[Boltzmann equation in the hybrid HSE06] Cs2Li2HfO4 (space group No. 12), temperature: 300: orientationally averaged κ_ph at T = 300 K from the BTE with HSE06 force constants = 0.76 W/m·K, lattice thermal conductivity along the least conductive direction at 300 K (BTE, HSE06) = 0.69 W/m·K, κ_ph anisotropy ratio (max/min, 300 K, HSE06-BTE) = 1.24, mean ratio of phonon linewidth to phonon frequency at 300 K from the Boltzmann equation with HSE06 force constants = 6.50 %, off-diagonal fraction κ_OD/κ_L at 300 K from phonon Boltzmann transport at the HSE06 level = 38.00 %
[r2SCAN+D4] WSiTe (space group No. 129): magnetic moment per atom = 0.00 μ_B/atom
[DFT (r2SCAN)] AlS (space group Pnnm): ρ = 2.11 g/cm^3, cohesive energy = 4.25 eV atom⁻¹
[r2SCAN+rVV10] Ta3NbN6 (space group P63/mcm): E_f = -1.03 eV atom⁻¹
[r2SCAN0, of the electrons alone, at long wavelengths] CaIrO3-type alumina: linear birefringence = 0.017, refractive index n = 1.767; vs experiment: Al2O3 (corundum, R-3c): refractive index = 1.77 (298 K); Al2O3 (sapphire, R-3c): size of the birefringence = 0.008 (single crystal, at 1053 nm)
[DFT (r2SCAN)] Ti2TaFe2NiAs3 (space group No. 119): E_f = -0.63 eV atom⁻¹
[DFT (r2SCAN)] LiCu3Ge2O6 (space group No. 12): E_f = -1.43 eV atom⁻¹
[DFT (r2SCAN)] CoGaGe (space group No. 216), (110) surface, non-spin-polarized: E_surf = 1.32 J m-2